| Formula | Symmetry | Case | Theory | Result |
|---|---|---|---|---|
| TiP2Se6 | R3, No. 146 | - | hybrid DFT (HSE06) | theoretical energy band gap of an isolated layer 2.13 eV |
| calcium yttrium copper telluride (CaYCuTe3) | P2_1/m, No. 11 | (10-1) slab, terminated by Ca over Te | r2SCAN+rVV10 | perpendicular relaxation of the outermost calcium atoms away from the slab's central plane -0.65 Å |